DFT results

| Compound | Case | Method | Remark | RA [fΩ m²] | Average reflection probability R [%] | Landauer conductance per unit cross-sectional area [×10¹⁵ S/m²] |
|---|---|---|---|---|---|---|
| the Σ75 (7-51)[11-2] symmetric tilt grain boundary in fcc Ir | - | PBEsol + spin-orbit coupling + Landauer transport | the same calculation in r2SCAN missed its lab check | 0.497 | 49.0 | 0.9869 |
| W/W via interface, bcc (110) on both sides, with 3.5 F atoms/nm² at the interface | bottom-to-top order, close-packed directions parallel | PBEsol + spin-orbit coupling + Landauer transport | the same calculation in r2SCAN missed its lab check on sharp joins of pure metals; an idealized interface | 0.802 | 37.4 | 0.4669 |